Simulation summary

- pristine Cu(100), band of the antisymmetric Si-C stretch of CH3 bonded to Si (mixed with the rock of CH3 bonded to Si; 2 modes per cell) at the reacting site after the step SiMe3(NMe2) → SiMe3* + NMe2*, 1.0 nm² cell: r2SCAN+rVV10 (remark: the product may have lower forms) mean length of the stretching bonds 1.898 Å, Cartesian force constant between the bond's two atoms (along the bond) 12.2 eV/Å², share of the named motion in the band 75 %
- amorphous Ta2O5 surface at a coverage of 4.7 OH per nm², C atom (bonded to H and 2 C; one of 3 alike) of intact adsorbed pyridine, coverage 0.79 per nm²: r2SCAN+rVV10 (remark: one small patch, and a learned potential made the glass; the surface is metastable, as it has a lower form) bond length C-H 1.08 Å, bond length C-C 1.39 Å, height above the adsorbate-free surface's top heavy atom -0.3 Å